With MACE-MPA-0 (machine-learned potential), we obtain for AlGa2ScSb4 (C2/m) a formation energy of -0.15 eV/atom.